Ru5Ga in Cmmm by MACE-MPA-0 (machine-learned potential) => volume 14.2 A^3/atom